| Crystal | Symmetry | System | Method | Remark | Surface energy γ [J/m²] |
|---|---|---|---|---|---|
| (013)-oriented ZrIrSi surface | Pnma, #62 | - | DFT-r2SCAN | - | 2.28 |
| (10-1)-oriented ordered Hf0.5Zr1.5S3 surface | C2/m, #12 | - | r2SCAN+rVV10 | - | 0.74 |
| (310)-oriented Cd2ZnTe2Se surface | Cmc21, #36 | - | r2SCAN+rVV10 | - | 0.37 |
| (11-20)-oriented CaZn4Te5 surface | P3m1, #156 | - | r2SCAN+rVV10 | - | 0.33 |
| (11-20)-oriented Zr3Ti2Si3 surface | P63/mcm, #193 | - | DFT-r2SCAN | - | 2.36 |
| (10-11)-oriented HfBe2 surface | P6/mmm, #191 | - | DFT-r2SCAN | - | 2.10 |
| (113)-oriented ZrNiGe2 surface | P4/nmm, #129 | spin-restricted | DFT-PBEsol | - | 1.66 |
| (110)-oriented Sc4RhIn3 surface | Im-3m, #229 | - | DFT-r2SCAN | - | 1.05 |
| (11-1)-oriented CuGeSiP3 surface | Cm, #8 | - | r2SCAN+rVV10 | - | 1.00 |
| (111)-oriented TbCu4Al8 surface | I4/mmm, #139 | - | DFT-r2SCAN | - | 1.30 |
| Ti2TcSi6 | C222 | (100) surface | DFT-r2SCAN | - | 1.86 |
| Ag5Ga | P-62m | (10-10) surface | r2SCAN+rVV10 | - | 1.25 |
| (10-10)-oriented DyRhBi surface | P-62m, #189 | - | DFT-r2SCAN | - | 1.00 |
| Sr23MgHf4O32 | Amm2 | (011) surface | DFT-r2SCAN | - | 0.65 |
| Yb4Ni2C5 | Pmm2 | (120) surface | DFT-r2SCAN | - | 1.53 |
| (110)-oriented Au2S surface | Pn-3m, #224 | - | DFT-r2SCAN | - | 0.47 |
| (110)-oriented MgZnSn surface | F-43m, #216 | - | DFT-r2SCAN | - | 0.78 |
| (114)-oriented ordered Mg0.5Cd0.5SnP2 surface | I-4, #82 | - | r2SCAN+rVV10 | - | 0.96 |
| Sr2Ga6O11 | Pnnm | (031) surface | DFT-r2SCAN | may be polar | 1.44 |
| Fe2Al3Si | Fd-3m | (311) surface | DFT-r2SCAN | - | 1.71 |
| (211)-oriented pyrochlore La2Zr2O7 surface | - | - | r2SCAN+rVV10 | - | 1.93 |
| (111)-oriented Th4Ru7Sb6 surface | Im-3m, #229 | - | DFT-r2SCAN | - | 1.24 |
| (120)-oriented Ag8Ga7SbO16 surface | P1, #1 | - | DFT-r2SCAN | - | 0.80 |
| (013)-oriented Lu2UO6 surface | P2/c, #13 | - | DFT-r2SCAN | - | 0.94 |